Calculations on the Al-O pair ($\mathrm{Al_{Si}}$–$\mathrm{O_{i}}$) in Si (charge +1, C2v symmetry, local vibrational mode: the 2nd highest of 3, an asymmetric Si-Al-Si stretch) with HSE06 at r2SCAN's lattice yield a harmonic frequency calculated in the 64-atom host supercell with one k-point of 550 cm-1. With RPBE at r2SCAN's lattice, we obtain for the C-H pair ($\mathrm{C_{O}}$–$\mathrm{H_{i}}$) in monoclinic HfO$_{2}$ (space group P2$_{1}$/c, no. 14) (charge +3, at a 3-fold site of O, C1 symmetry, local vibrational mode: the 2nd highest of 5, a bend or wag of H across its bond to C) an ω$_{harm}$ of 1253 cm-1. With DFT-PBEsol, we obtain for the band of the C-H stretch of CH3 bonded to N (the 3rd highest in wavenumber of 3 such; 3 modes per cell) at the reacting site after the step N-H* + SiMe2(NMe2)2 → N-SiMe(NMe2)2* + CH4 on (0001)-oriented β-Si$_{3}$N$_{4}$ with 6.0 NH$_{2}$ and 6.0 NH surface species per nm² (lateral cell size 1.5 nm²) (remark: such values missed their lab check in r2SCAN+rVV10; the product may have lower forms) an intensity-weighted band centre (harmonic) of 2839 cm-1. Calculations on the As-C pair ($\mathrm{As_{Si}}$–$\mathrm{C_{O}}$) in alpha-quartz SiO$_{2}$ (charge 0, C1 symmetry, local vibrational mode: the 2nd highest of 2, an asymmetric Si-C-As stretch, in a phonon gap) with PBEsol at r2SCAN's lattice (remark: its lab check passed, but had no case like this; may lie within the host's longitudinal optical band) yield an ω$_{harm}$ of 886 cm-1.